compound & symmetry & method & energy of formation [eV per atom] \\
\hline
monoclinic BaH$_4$I$_2$O$_{10}$·2H$_2$O & C2/c & r²SCAN & -0.95 \\
hexagonal FeHfGe & P$\bar{6}$2m & r²SCAN & -0.54 \\
monoclinic Pt$_2$Ni$_5$ & C2/c & r²SCAN & -0.04 \\
Li2LaSbSe4 & Imma & r²SCAN+rVV10 & -1.32 \\